HfSnPtSe6 (Cm), sheet, 2 layers by rVV10 (remark: doubtful) => valence band maximum below the vacuum level 5.7 eV
In₂Se (P3̄m1, no. 164) by rMS-RPBEl => D(E) averaged from about 0.2 eV below to about 0.2 eV above E_F 0.297 states/eV per atom, average band velocity magnitude at E_F 8.462 10⁵ m/s
Zr₈C₅N₃ (R3̄m, no. 166), Cl_N, 1 of 6 replaced by DFT (r2SCAN) (remark: doubtful) => substitution energy E_sub 3.1 eV
IrRhAl₆ (C2/m, no. 12) by DFT-PBEsol => cell volume per atom 15 Å³ per atom
SrWO₄, (010)-oriented slab, thickness t ≈ 12 Å (ordered-cell indices), Se substitution at the outermost O sites by hybrid DFT (HSE06) => valence band maximum below the vacuum level 6.2 eV
AgCuTl₂Cl₆ (I4/mmm, no. 139), neutral Tl_Cl (site 2 of 2), calculated in a cell of 30 atoms by BLYP => D(E) averaged from about 0.4 eV below to about 0.4 eV above E_F 0.252 states/eV per atom
Mn2Rh6B (Fm-3m), neutral B interstitial, 36-atom cell, from the pure elements by DFT (r2SCAN) => formation enthalpy -0.3 eV
In₄P₃As (Pm, no. 6), Fe_In (site 1 of 8), 1 of 16 replaced by hybrid DFT (HSE06) => calculated E_gap (HOMO-LUMO) 0.730 eV, cell spin magnetic moment 5 Bohr magnetons, largest local spin magnetic moment μ_spin 3.812 Bohr magnetons
Fe₃Al (Immm, no. 71) by DFT (r2SCAN) (remark: doubtful: it relaxed to a cell whose proportions differ from the given one's by over 8%) => net spin moment 1.8 μB/atom [lab value: Fe3Al (Fm-3m): saturation moment per atom 1.3 μB]
Pb₄SnS₅ (C2/m, no. 12) by PET-OMAD-S (machine-learned potential) => cell volume per atom 25 Å³ per atom
CsKS (P4/nmm, no. 129), (100)-oriented surface, film thickness 7.6 Å by r²SCAN+D3(BJ) => E_vac − E_CBM 1.0 eV
MgCd₂HgTe₄ (P3m1, no. 156) by DFT-PBEsol => bulk elastic modulus 40 GPa
Cu₂HfSe₃ (P2₁/m, no. 11) by DFT-PBEsol (remark: doubtful: the gap is so narrow that the bands may be inverted) => directional harmonic mean hole mass ⟨1/m_h*⟩⁻¹ 0.324 m_0
Ta4ReWMn2 (Pmm2) by DFT (r2SCAN) => cell volume per atom 15 Å³ per atom
L12 NbRu₃ (Pm3̄m, no. 221), Pb_Ru, 1 of 24 replaced by hybrid DFT (HSE06) (remark: doubtful) => substitution energy E_sub 0.4 eV
Pt₄Pd₅Zn₄ (I4/m, no. 87), (110)-oriented surface, film thickness 13.7 Å by DFT-PBEsol => work function φ 5.1 eV